| formula | system | theory | remark | lower limit of log10 r_uptake(Cu(111)) − log10 r_uptake(SiO2) at 150 °C | lower limit of log10 r_uptake(Cu(111)) − log10 r_uptake(SiO2) at 250 °C | lower limit of log10 r_uptake(Cu(111)) − log10 r_uptake(SiO2) at 350 °C | upper bound on log10 of the uptake-rate ratio, Cu(111) to SiO2, at 150 °C | upper bound on log10 of the uptake-rate ratio, Cu(111) to SiO2, at 250 °C | upper bound on log10 of the uptake-rate ratio, Cu(111) to SiO2, at 350 °C |
|---|---|---|---|---|---|---|---|---|---|
| bare Cu(111) versus amorphous SiO2 with 4.1 OH per nm² | initial uptake of methoxo(methyl)bis(methylcyclopentadienyl)hafnium after the inhibitor trimethoxy(propyl)silane (100 Pa; a layer with a one-molecule gap in each cell wherever it stays), precursor at 10 Pa | transition-state theory on r2SCAN+rVV10 (no better than guessing on published processes) | this method missed its lab check on sticking probabilities; first steps on ideal surfaces, not a film's selectivity; one patch of a glass that a learned potential made; the limits are for a further step that takes 1 s or no time; the reference surface relaxed to a lower form; the slab has a lower form; this approach missed its lab check on selectivity; uptake on Cu(111) may be too high | -5.2 | -5.1 | -4.3 | 0.0 | -0.1 | 0.0 |